First-principles data

According to r²SCAN, Ta2CrCo3 (R-3m) has a σ_abs/V for a small spherical nanoparticle in water at λ = 400–700 nm of 10 μm²/μm³ and a σ_abs/V for a small spherical nanoparticle in water at λ = 700–1350 nm of 3.7 μm²/μm³.
According to r²SCAN, tetragonal Co2MnCr (#123) has a Mn quadrupolar coupling constant CQ (absolute value) of 24.1 MHz, a highest Mn NQR frequency of 7.24 MHz, an EFG tensor eigenvalue Vzz for Co of -3.83 ×10²¹ V/m², an asymmetry parameter of the electric field gradient at Co of 0.60, a Co quadrupolar coupling constant CQ (absolute value) of 38.9 MHz and a highest Co NQR frequency of 8.03 MHz.
According to r²SCAN, orthorhombic GaMgF5 (#71) has an electron band mass of 0.53 m_e.
According to r²SCAN+U, monoclinic NiCuP2O7 (#5) has a mean combined spin moment of each Cu atom and the polarization it induces of 1 Bohr magnetons and a mean combined spin moment of each Ni atom and the polarization it induces of 2 Bohr magnetons.
At the r²SCAN level, monoclinic SnRhBa (#14) shows an EFG tensor eigenvalue Vzz for Sn of 21.1 ×10²¹ V/m² and an asymmetry parameter of the electric field gradient at Sn of 0.75.
According to r²SCAN, Y4TiSi2O9F6 (Cmcm) has an average Bader volume per Y atom of 12.1 Å^3, an average Bader volume per Ti atom of 6.7 Å^3, an average Bader volume per Si atom of 2.8 Å^3, an average Bader volume per O atom of 14.6 Å^3 and an average Bader volume per F atom of 14.3 Å^3.
At the r²SCAN level, orthorhombic Ga2CuSrSi (#44) shows a Cu 3d orbital occupancy per atom of 9.7, a mean energy of the filled copper 3d states measured from the Fermi level of -3.29 eV, a Ga 4s orbital occupancy per atom of 1.1, a mean energy of the filled gallium 4s states measured from the Fermi level of -7.09 eV, a Ga 4p orbital occupancy per atom of 2.5 and a mean energy of the filled gallium 4p states measured from the Fermi level of -3.46 eV.
According to HSE, monoclinic Au2LiF8 (#12) has a largest sphere-integrated Au moment magnitude of 0.19 Bohr magnetons and a largest sphere-integrated F moment magnitude of 0.15 Bohr magnetons.
At the r²SCAN level, ZrIrZn2 (Pmmn) shows an interband ε2 at 3 eV of 16 and an interband ε2 at 5 eV of 13.
At the r²SCAN level, tetragonal AgRh2Zr2 (#127) shows a ρλ figure of merit along the worst transport axis of 24.7 ×10⁻¹⁶ Ω m².
According to r²SCAN+rVV10, Na3Mg2PaTe6 (C2/m) has an average Bader volume per Na atom of 10.0 Å^3, an average Bader volume per Mg atom of 6.9 Å^3, an average Bader volume per Pa atom of 21.9 Å^3 and an average Bader volume per Te atom of 48.1 Å^3.
At the r²SCAN level, hexagonal InNiHo (#189) shows a mean Bader effective charge QB of Ho of 1.48 e, a mean Bader effective charge QB of Ni of -1.09 e and a mean Bader effective charge QB of In of -0.38 e.